{"formula": "SrCaPb2O6", "sg": "Pmc21, #26", "case": "fixed SrCaTi2O6 cell", "xc": "SOGGA11", "calculated band gap [eV]": 2.2}